Calculations on BaGa2O4 (space group C2) with r²SCAN shifted to the HSE06 gap yield a refractive index (589 nm, 26° from c) of 1.71, an index of refraction for b-polarized light (589 nm) of 1.71 and a n (λ = 589 nm, E at 31° to a) of 1.77.

Calculations on Tl2Hg2PdCl8 (space group C2/m) with DFT-HSE06 yield a computed smallest direct band-gap energy E$_g$,dir of 3.12 eV, a computed E$_g$ (with SOC) of 2.91 eV and a computed spin-orbit-corrected direct band-gap energy of 3.10 eV.

Calculations on Mn$_2$CuZn$_{12}$ (space group Pmmm) with DFT-r2SCAN yield a Cu NQCC (absolute value) of 6.82 MHz and a highest NQR transition frequency for Cu of 3.85 MHz.

Calculations on APP-II (NH$_4$PO$_3$) with r²SCAN+rVV10 yield an electron band mass of 0.51 m₀.

With DFT-r2SCAN, we obtain for ZnAl2GeN4 (space group I-42m) an elastic constant C$_{11}$ of 293 GPa, an elastic constant C$_{12}$ of 151 GPa, an elastic constant C$_{13}$ of 157 GPa, an elastic constant C$_{33}$ of 284 GPa, an elastic constant C$_{44}$ of 169 GPa and an elastic constant C$_{66}$ of 168 GPa.

Calculations on C$_{15}$H$_{11}$F$_2$NO (space group P$\bar{1}$) with r²SCAN+rVV10 yield an energy above the convex hull of 256 meV atom⁻¹, a cohesive energy (E$_{coh}$) of 5.23 eV/atom and a crystal density of 1.52 g/cm^3.

With DFT-r2SCAN, we obtain for Ti$_2$CuZn$_5$ (space group I4/mmm) a ρ × λ (worst axis) of 13.3 ×10⁻¹⁶ Ω m² and a spin polarization of the current of -22 %.

With DFT-r2SCAN, we obtain for ErZn$_5$ (space group P6$_3$/mmc) a plasma energy of 3.08 eV, a Fermi-surface rms average of v$_F$ of 5.00 ×10⁵ m/s and an electrical resistivity times electron MFP of 28.0 ×10⁻¹⁶ Ω m².

With r²SCAN+rVV10, we obtain for Na$_2$HoYSe$_4$ (space group P2/m) (remark: 4f levels left out) an energy above the convex hull of 0.0 meV atom⁻¹ and a crystal density of 5.12 g/cm^3.

With DFT-r2SCAN, we obtain for Ca$_4$MgZnIn$_2$ (space group R$\bar{3}$m) a compression modulus of 36 GPa.

Calculations on KLiFeCl$_4$ (space group P2$_1$) with r²SCAN+U+rVV10 yield a V$_{zz}$(K) of -1.92 ×10²¹ V/m², an asymmetry parameter of the electric field gradient at K of 0.26, a K NQCC (absolute value) of 2.80 MHz, a highest NQR transition frequency for K of 1.41 MHz, a V$_{zz}$(Li) of 0.028 ×10²¹ V/m² and an asymmetry parameter of the electric field gradient at Li of 0.18.

Calculations on PtCu$_3$Au (space group C2/c) with DFT-r2SCAN yield a mean atomic volume of 14 Å³ per atom.

With DFT-r2SCAN, we obtain for ZrNiCd (space group Cmcm) a CIELAB lightness L* of 81, an a* (CIELAB colour) of 0.00, a CIELAB yellow-blue coordinate b* of 5 and a chroma C* of 5.

With DFT-r2SCAN, we obtain for Y2Pd3GaSi4 (space group P-4m2) (remark: metallic, and in good metals electrons carry most of the heat) a Pugh ratio (K/G) of 3.61, a longitudinal sound velocity of 5.21 km s⁻¹, a transverse sound velocity of 2.35 km s⁻¹, an average elastic wave velocity v$_m$ of 2.64 km s⁻¹, a Debye temperature θ$_D$ of 305 K and a minimal lattice thermal conductivity (k$_{min}$) of 0.83 W/m-K.

Calculations on Ba$_6$Au$_5$Ge (space group Cmmm) with DFT-r2SCAN yield a computed E$_g$ (with SOC) of 0.00 eV.

With r²SCAN+rVV10, we obtain for C12H10Br2O3 (space group P-1) a C 2p PDOS per atom integrated over occupied states of 2.7, a barycentre of the filled part of the C 2p band referenced to the valence band edge E$_v$ of -4.90 eV, a H 1s PDOS per atom integrated over occupied states of 0.7, a barycentre of the filled part of the H 1s band referenced to the valence band edge E$_v$ of -5.58 eV, an O 2p PDOS per atom integrated over occupied states of 4.5 and a barycentre of the filled part of the O 2p band referenced to the valence band edge E$_v$ of -3.64 eV.